DFT results

According to HSE12s, a (010)-oriented orthorhombic C1 Y3 surface (Immm, No. 71) (5.0 Å thick film) (remark: doubtful: it includes the strain energy of another functional's geometry) has a surface energy of 0.83 J/m2.
According to DFT-PBEsol, a neutral vacancy on the titanium sublattice in orthorhombic Fe1 Pd4 Ti1 (Cmmm, No. 65) (36-atom cell, chemical potentials of the pure elements) has a ΔEf of 3.47 eV.
At the DFT-HSE06 level, the (110) surface of V5Mo (C2/m) (11.0 Å film) (remark: doubtful: it includes the strain energy of another functional's geometry) shows a surface energy of 2.97 J/m2.
At the mBEEF level, a (110)-oriented tetragonal Al1 Zn3 surface (P4/mmm, No. 123) (9.8 Å thick film) shows a mean density of states in a window of roughly ±0.2 eV centred on EF of 0.408 states/eV per atom.
According to DFT-r2SCAN, a neutral aluminum-on-magnesium antisite defect (site 2 of 7) in orthorhombic Al1 Mg14 Sn1 (Amm2, No. 38) (supercell size: 32 atoms) has an average outward movement of the atoms coordinating the defect site of -0.031 Å and a maximum change in position of a host atom of 0.046 Å.
According to DFT (LDA), Ti substituting for In (site 2 of 5) in In5AlP2As4 (P3m1) (20% Ti) (remark: doubtful: the moment doesn't fit the electron count, so bands are partly filled on this k-mesh) has a total magnetization of the cell of 0.510 Bohr magnetons and a highest spin moment of any atom of 0.352 Bohr magnetons.
At the DFT-HSE06 level, a (001) film of Co1 Ti1 (~8 Å thick, outermost Co replaced by Ni) shows a workfunction of 4.26 eV.
At the mBEEF level, a beryllium substitutional on aluminum (next to 2 As and 2 P) in tetragonal ordered In0.25Al0.75P0.5As0.5 (P-4m2, No. 115) (site fraction 1/12) (remark: doubtful) shows a total magnetization of the cell of 0.385 Bohr magnetons and a highest spin moment of any atom of 0.053 Bohr magnetons.
According to OFR2, tetragonal Cu2 Mg1 Rh1 (P4/mmm, No. 123) has a mean density of states in a window of roughly ±0.4 eV centred on EF of 0.527 states/eV per atom.
At the DFT-HSE06 level, Se substituting for F (site 1 of 3) in Cs3YF6 (P-1) (1 in 18) shows a substitution energy E_sub of 5.06 eV.
According to r²SCAN+rVV10, a neutral silver-on-platinum antisite defect (6-fold site) in trigonal Ag1 Pt2 Se3 (P-3m1, No. 164) (36-atom cell, chemical potentials of the pure elements) (remark: doubtful: it includes the strain energy of another functional's geometry) has a ΔEf of 1.03 eV.
At the DFT-PBEsol level, a neutral Ge interstitial in Ge2Si9C (Cm) (36-atom cell, from the pure elements) shows a ΔEf of 3.20 eV.
According to DFT-PBEsol, monoclinic Pd4 Pt4 Si1 (Cm, No. 8) has a mean density of states in a window of roughly ±0.4 eV centred on EF of 0.953 states/eV per atom.
According to MS-PBEl, tetragonal Li1 Ni2 P2 (I4/mmm, No. 139) has a mean density of states in a window of roughly ±0.4 eV centred on EF of 0.492 states/eV per atom.
At the r²SCAN+SOC level, a neutral vacancy on the rhodium sublattice in tetragonal Al5 Rh1 Zr1 (P4/mmm, No. 123) (28-atom cell, chemical potentials of the pure elements) shows a ΔEf of 3.68 eV.
According to DFT-HSE06, triclinic ordered Sn0.5Ge0.5Se0.125S0.875 (P1, No. 1) (remark: doubtful: it includes the strain energy of another functional's geometry) has an energy relative to the composition-weighted average of SnGeS2 and SnGeSe2 in their P21/c forms of 1.941 meV/atom.
At the DFT-PBEsol level, a lithium substitutional on molybdenum in scheelite-type barium molybdate (I4_1/a, No. 88) (site fraction 1/8) shows a total magnetization of the cell of 5 Bohr magnetons and a highest spin moment of any atom of 1.000 Bohr magnetons.
According to r²SCAN+rVV10, the (111) surface of CrRh3 (Pm-3m) (6.5 Å film) has a magnetic moment of 0.47 Bohr magnetons per atom.
According to DFT-r2SCAN, the (001) surface of TiV2Si6 (C222) (6.4 Å film) has a magnetic moment of 0.35 Bohr magnetons per atom.
According to DFT-HSE06, a sheet of Hf1 Se6 Sn1 Zr1 has an ionization potential (IP) of 6.44 eV.
According to r²SCAN+D3(BJ), Al6Te5Se3 (Pm) has a mean density of states in a window of roughly ±0.4 eV centred on EF of 0.182 states/eV per atom.
At the SevenNet-0 (machine-learned potential) level, a neutral vacancy on the nitrogen sublattice (site 1 of 5) in rhombohedral ordered In0.8Ga0.2N (R3m, No. 160) (30-atom cell, chemical potentials of the pure elements) shows a ΔEf of 1.06 eV.
At the B1WC level, neutral oxygen at an interstitial site in hexagonal Ba1 Pt1 Te1 (P6_3/mmc, No. 194) (supercell size: 24 atoms) shows a highest spin moment of any atom of 0.000 Bohr magnetons.
At the DFT-r2SCAN level, cubic Ba4 Nb3 O12 Sc1 (Im-3m, No. 229) shows a unit cell dimension a of 8.220 Å.